First-principles data

Compound, Symmetry, Theory, Theoretical band gap Eg [eV]
PtPbBiO6, P312, HSE06, 0.00